First-principles data

Ni3In [P63/mmc, no. 194], biaxially strained by +1.5% in the (11-20) plane by r2SCAN -> density of states within about 0.2 eV of the Fermi level 0.877 states/eV per atom, spin polarisation near the Fermi level -60.00 %, largest spin moment on one atom 0.343 μB, energy relative to the unstrained cell 4.897 meV/atom, mean in-plane stress, positive in tension 4.019 GPa